formula  system  method  remark  saddle-point energy measured from the neutral passivated site and a gas-phase NH3 molecule at infinite separation [eV]
Si dangling bond back-bonded to three O atoms near the Si(001)/SiO2 interface, model 3  3.6 Å into the amorphous SiO2 from interface 2, total charge 0, reaction: Si-H + NH3 → Si-NH2 + H2  HISS  one path at one site in one model; an end point may not be fully relaxed; not checked against measurements  1.72